Computed values

With HSE06, we obtain for a Ge dangling bond back-bonded to three Ge atoms near the nitrided GeO2/Ge(001) interface (located in Ge, interface 2 at a distance of 0.9 Å) (remark: one site in one model; one charge is only metastable; this method failed its lab check on Si and SiC) a (+1/0) charge transition level above the Ge VBM of -0.34 eV, an E_C − E_t (+1/0, Ge) of 1.00 eV, a thermodynamic transition level ε(+1/0) relative to the valence band maximum of amorphous GeO2 of 3.01 eV and a (+1/0) charge transition level below the CBM of amorphous GeO2 of 2.17 eV.
Calculations on gaseous CF3CHF (name: 1,2,2,2-tetrafluoroethyl radical) with ωB97M-V//ωB97X-D3(BJ) (remark: not checked against measurements) yield an ionization energy without geometry relaxation of 10.24 eV, an electron affinity at the fixed neutral geometry of 0.66 eV and a VDE of the anion of 2.39 eV.
With PBEsol, we obtain for substitutional Ag on the W site at the 1/2⟨111⟩ screw dislocation in wolfram [Im-3m] (slip vector 1/2⟨111⟩, line sense along ⟨111⟩, one defect per 8.2 Å of dislocation length) an Ag nearest-neighbour distance at the dislocation core of 2.7 Å, a Löwdin Q(Ag), core site of 0.60 e, a distance r from the core center, most stable site of 1.5 Å and an excess Voronoi volume of its most stable site in the clean dislocation core of 3.4 %.
With RPBE//r2SCAN+rVV10, we obtain for the reaction O-Hf(MeCp)2(OMe)* + H2S → O-Hf(MeCp)2(SH)* + MeOH (co-reactant's ligand exchange; following O-H* + Hf(MeCp)2Me(OMe) → O-Hf(MeCp)2(OMe)* + CH4; the grafted Hf is bonded to one O of the surface) on α-cristobalite SiO2(101) terminated by 4.9 non-geminal single silanol groups per nm² (surface cell area 1.63 nm²) (remark: r2SCAN+rVV10 missed its lab check on barriers; a higher saddle may lie on the way) an E_a (relative to the adsorbed state) of 1.14 eV, a transition state energy with respect to the isolated reactants of 1.19 eV, a backward barrier from the adsorbed products of 1.33 eV and an overall kinetic barrier for reaction and desorption (largest cumulative climb between any state and a later one) of 1.19 eV.
Calculations on an O atom (bonded to 1 Ga and 3 Zn; to 1 In, 1 Ga and 1 Zn without the defect; 2.18 Å from the defect) at an O vacancy (charge +2; the missing O was bonded to 2 Ga and 1 Zn; nearest metals Zn at 1.9 Å, Ga at 2.2 Å, Zn at 2.5 Å, Zn at 2.6 Å and Ga at 2.9 Å) in amorphous In-Ga-Zn-O (In:Ga:Zn = 1:1:2) with HSE06 on r2SCAN geometries (remark: such values missed their lab check; a learned potential made the glass; includes a lasting rearrangement of the glass; the sign means little, as η is near 1) yield an electric quadrupole coupling constant C_Q of the O-17 nucleus of 3.44 MHz.
Calculations on wurtzite AlN with 4.17% Y on the cation sublattice (stress-free, Al46Y2N48 SQS supercell, one configuration) with HSE06 yield an open-circuit longitudinal sound velocity along the c axis of 10.60 km/s.
With r2SCAN + transition-state theory with r2SCAN vibrations, we obtain for the Hf vacancy in dihafnium silicide [I4/mcm] (remark: this method missed its lab check on diffusion in compounds) a log10 D_d ∥ c (defect diffusivity in cm²/s, T = 300 °C) of -19.1.
Calculations on an isolated Sc⁰–Kr⁰ atom pair (different orbitals for different spins, lowest state found) with scalar-relativistic r2SCAN yield a N↑ − N↓ at 0.6 Å separation of 1, a N↑ − N↓ at 0.7 Å separation of 1, a N↑ − N↓ at 0.8 Å separation of 1, a N↑ − N↓ at 0.9 Å separation of 1, a N↑ − N↓ at 1 Å separation of 5 and a N↑ − N↓ at 1.1 Å separation of 5.
With PBE0-D3(BJ)/SMD//B3LYP-D4, we obtain for the aqueous reaction HF + SiH2(OH)(SiH2OH) → SiH2F(OH) + SiH3(OH) (undissociated molecules at 1 mol/L in pure water, no explicit solvent) (remark: checked against only a few measurements; the continuum hydrates HF too weakly) a ΔG_rxn at 25 °C of -139.7 kJ mol⁻¹.
Calculations on a Zn atom (bonded to 4 O at 1.96 to 2.13 Å) in amorphous In-Zn-O with In:Zn = 1:3 (pristine, quenched model 4) with r2SCAN with semicore states (remark: such values missed their lab check; a learned potential made the glass) yield a ⁶⁷Zn C_Q of 24.4 MHz.
With LDA, we obtain for wurtzite GaN with 33.3% La on the cation sublattice ((0001) thin film under +3% biaxial strain, one quasirandom Ga32La16N48 supercell, monodomain state) (remark: not checked against measurements) a C11 of 157 GPa, a C12 of 88 GPa, a C13 of 97 GPa, a C33 of 205 GPa and a C44 of 46 GPa.
With LDA, we obtain for perovskite SrTiO3 with 4 Ca for Sr in 8 formula units (one quasi-random cell, (001) film at +1% biaxial strain, space group Pm, pseudocubic axes a ≤ b, single domain at 0 K and fixed strain) (remark: the same calculation in r2SCAN+rVV10 missed its lab check; the perovskite cell's tilts and polarity may come from its cation order; for one orientation of the dopants; the cell is polar, so this may be a frozen ferroelectric's response; omits the quantum motion that keeps real SrTiO3 non-polar) an average static dielectric constant of 97.7, a static ε_r perpendicular to the film surface of 83.4, a zero-frequency relative permittivity along a of 40.9, a b-axis static dielectric constant of 169 and a c-axis static κ of 83.4.
With ωB97X-D3(BJ), we obtain for the transition state of the gas-phase ligand exchange CuCl + Al(C2H5)3 → Cu(C2H5) + Al(C2H5)2Cl (singlet path, step 2 of 2) an Al–Cl separation for the bond created by the reaction of 2.18 Å and a MBO of the Al–Cl bond that forms in the reaction of 1.02.
Calculations on an interstitial Mg atom in β-trisilicon tetranitride (defects of charge +2, no scattering by free electrons or holes, mean over crystal directions) with PBEsol (partly with r2SCAN force constants) + T-matrix and Boltzmann transport (remark: the same calculation in r2SCAN missed its lab check on dopants that give free carriers; the defect's scattering is probably a little low; this method makes the pure crystal's conductivity far too high; rough, as an atom is too loosely held to be harmonic) yield a κ_lat(300 K) at a defect concentration of 1×10¹⁷ cm⁻³ of 163 W/(m·K), a 300 K lattice thermal conductivity at a defect density of 1E18 cm-3 of 162 W/(m·K), a κ_ph (T = 300 K, n_def = 1 × 10¹⁹ cm⁻³) of 155 W/(m·K), a lattice heat conductivity for 1 × 10²⁰ defects per cubic centimetre at room temperature of 117 W/(m·K) and a lattice part of the thermal conductivity at room temperature with 1 × 10²¹ defects per cm³ of 48.3 W/(m·K).
With rev-vdW-DF2//r2SCAN+rVV10, we obtain for the reaction [C6H5N]H* + TaCl5 → [C6H5N]TaCl4* + HCl at a full inhibitor layer of aniline (bound by aniline → C6H6N* + ½ H2; 2.6 per nm²) on bare Mo(110) surface (1.54 nm² surface unit cell) (remark: not checked against measurements) a TS energy relative to separated reactants of 0.26 eV, an activation energy E_a referenced to the adsorbed state of 1.13 eV, a ΔE_rxn (separated reactants → adsorbed products) of -0.30 eV and an overall energy change of reaction from isolated reactants to isolated products of 0.21 eV.
Calculations on atomic Cl on the mixed Hf/N-terminated HfN(100) surface with rev-vdW-DF2 (remark: this method missed its lab check on binding energies; the program warned about an electronic state) yield a harmonic-oscillator adsorption free energy at 10 Pa, 200 °C of -3.79 eV, a harmonic-oscillator adsorption free energy at 10 Pa, 300 °C of -3.59 eV and a harmonic-oscillator adsorption free energy at 10 Pa, 400 °C of -3.40 eV.
Calculations on Y2Al3Si2 [C2/m] (r2SCAN structure, axes b < c < a) with PBEsol + Boltzmann transport with a constant mean free path (remark: not checked against measurements) yield an orbital MR (B ⊥ I, Bλ = 100 T nm, three-axis average) of 1.4 %, an orbital MR (B ⊥ I, Bλ = 1000 T nm, three-axis average) of 45 %, a longitudinal orbital MR (three-axis average, field × mean free path = 100 T nm) of 0.99 % and a longitudinal orbital MR (three-axis average, field × mean free path = 1000 T nm) of 32 %.
With r2SCAN+rVV10, we obtain for a substrate-free film of 10 cation planes cut parallel to (110) from a halite-type MgO crystal (Fm-3m) (2×2 cell, with 1 × (O replaced by 2 F) on each face per 50 Å² cell) (remark: not checked against measurements; the k-mesh can miss a band edge) an E_vac − E_CBM(bulk) averaged over both faces of 1.02 eV.
Calculations on gaseous WF6(NMe3)⁺ (doublet, in loosely held pieces, cation of: hexafluoro(trimethylamine)tungsten) with ωB97X-D3(BJ) yield a Hirshfeld atomic charge of W of 1.01 e, a minimum Hirshfeld charge on a single F atom of -0.18 e, a max. Hirshfeld charge on one F atom of -0.13 e, an unpaired spin population on tungsten from Hirshfeld analysis of 0.00 and a Hirshfeld N_α − N_β for each F atom of 0.00.
Calculations on the reaction O-[C5H13O2Si]* + Hf(OtBu)4 → O-Hf(OtBu)3* + [C5H13O2Si]OtBu* (Hf(OtBu)4 = tetrakis(tert-butoxo)hafnium) at a full inhibitor layer of trimethoxy(propyl)silane (bound by Si(nPr)(OMe)3 + H* → SiC5H13O2* + CH4O; 2.5 per nm²), less one molecule per cell, on amorphous HfO2 with 6.7 OH/nm² (1.19 nm² surface unit cell, gas-phase pressure of 10 Pa) with transition-state theory on optB88-vdW//r2SCAN+rVV10 (remark: not checked against measurements; an unconfirmed saddle; crowded by its periodic images; one patch of a glass that a learned potential made; with estimated vibrations) yield a common logarithm of the forward reaction rate coefficient (per second, from the adsorbed state) at 250 °C of -10.4.
Calculations on a recoiling Ge atom in SiGe [F-43m] (bonded to 4 Si, 144-atom cell at 0 K, kicked along [-0.2 -1 -0.57], 29° from pointing at a bonded neighbour, on a line that passes 1.2 Å from the Si atom 2.1 Å ahead) with r2SCAN molecular dynamics (remark: not checked against measurements) yield a stored energy of the relaxed damage for a recoil energy of 22.6 eV of 7.02 eV and a stored energy of the relaxed damage for a recoil energy of 24.8 eV of 7.12 eV.
Calculations on the reaction SiHN(CH3)2* → N(CH3)2* + SiH* on Si-terminated MnP-type RhSi(011) (axes b < a < c) with RPBE//rev-vdW-DF2 (remark: not checked against measurements) yield an energy change of the surface reaction, each species adsorbed on its own of 0.22 eV.
Calculations on CH2 on Ir(111) with optB88-vdW//rev-vdW-DF2 (remark: the same calculation in rev-vdW-DF2 missed its lab check; some starts fell apart, so it may be short-lived) yield a ΔE_form (ref. CH4(g) and H2(g)) of 0.69 eV.
Calculations on the reaction BCl(OH)(g) + e⁻ → BCl(g) + OH⁺(g) + 2e⁻ with PBE0-D3(BJ)//ωB97X-D3(BJ) (remark: not checked against measurements) yield a thermochemical onset at 0 K of 17.78 eV.